crystal & space group & theory & mean distance from Ba to its 7 nearest neighbours [Å] \\
\hline
BaAl$_2$O$_4$ (barium aluminate) & #11 & DFT-HSE06 & 2.672 \\
Ba$_2$Sr$_2$PdAu$_3$ & #25 & DFT-r2SCAN & 3.354 \\